Computed values

According to HSE06+D3(BJ), K replacing vanadium (9-fold site) in beta-V2O5 (space group P2_1/m, monoclinic) (substitution level 1/8) has a calculated HOMO-LUMO energy gap ΔEHL of 0.345 eV, a M_tot per cell of 2 Bohr magnetons and a largest local magnetic moment (spin contribution) of 1.007 Bohr magnetons.
At the HSE06 level, Sb substituting for Se (next to 3 Mg and 1 Zn) in Mg2CdZn2Se5 (space group Imm2) (5% Sb) shows a calculated HOMO-LUMO energy gap ΔEHL of 1.107 eV, a M_tot per cell of 1 Bohr magnetons and a largest local magnetic moment (spin contribution) of 0.448 Bohr magnetons.